DFT results

formula & case & functional & remark & result \\
\hline
aqueous cleavage of the Ge-N bond of Ge(OH)3-NHGeH3 (a cluster model of germanium oxynitride) by HCl & 3 additional explicit water molecules, 1 M preassociated etchant, associative pathway & ωB97M-V/SMD//B3LYP-D4 & this method missed its lab check; the change with temperature is unreliable & Gibbs free energy barrier at 80 °C (largest rise from the reactants or any preceding minimum) 39.2 kJ mol⁻¹; log10 of the Eyring rate constant per bond (s⁻¹) at 80 °C and 1 M preassociated etchant 7.1 \\
single Zn atom on freestanding graphene with a double vacancy & - & HSE06+rVV10 on r²SCAN+rVV10 geometries & not checked against measurements & energy barrier for passing through the monolayer from its lowest-energy site 3.18 eV \\
wurtzite AlN alloyed with Er at 25% of the cation sites & σ = 0, single SQS configuration, Al$_{36}$Er$_{12}$N$_{48}$ & r²SCAN+rVV10 & - & V per cation 23.70 Å³; c/a axial ratio 1.560; mean internal coordinate u 0.3896 \\
gas-phase reaction SeCl(OH) → SeCl + OH & - & CCSD(T)//PBE0-D3(BJ) & not checked against measurements & BDE_298 266.7 kJ mol⁻¹ \\